B for Si in plane 3 (site 2, with 4 Si as neighbours) at a contact of amorphous Ti0.50Si0.50 on Si, sample 22; r²SCAN; change in volume relative to the undoped structure: -10.3 Å3; energy left over after taking out the dopant atom: 0.0010 eV; absolute residual volume change after dopant removal: 0.016 Å3